Computed values

## Ti4C3N in Pm-3m, on the lattice of Hf4C3N
PBE results
ν (Hill average): 0.121
longitudinal acoustic velocity (polycrystalline average): 7.423 km s⁻¹
transverse sound velocity vt of the polycrystalline aggregate: 4.872 km s⁻¹
θD from the mean sound velocity: 688.0 K

## ordered K0.5Rb0.5CuF3 in Fm-3m
PBE results
ν (Hill average): 0.305
longitudinal acoustic velocity (polycrystalline average): 5.118 km s⁻¹
transverse sound velocity vt of the polycrystalline aggregate: 2.711 km s⁻¹
θD from the mean sound velocity: 374.0 K